First-principles data

A Ga atom (bonded to 4 O; 3.34 Å from the defect) at an O vacancy (charge +2; the missing O was bonded to 1 In, 1 Ga and 2 Zn; nearest metals In at 2.4 Å, Zn at 2.4 Å, Ga at 2.6 Å, Zn at 3.0 Å and Zn at 3.2 Å) in amorphous InGaZnO4 (cooled at 270 K/ps) was studied in r²SCAN (remark: such values missed their lab check; a learned potential made the glass), where its quadrupole coupling C_Q of ⁷¹Ga equals 26.8 MHz and its field-gradient asymmetry η equals 0.48.